DFT results

compound; space group; case; functional; avg. NN distance rNN [Å]; height difference between the highest and lowest nuclei in the film [Å]; smallest interatomic separation [Å]
ordered SnS1.5Se0.5; Imm2, No. 44; (110) slab, 5.2 Å film; PBEsol; 2.496; 3.070; 2.465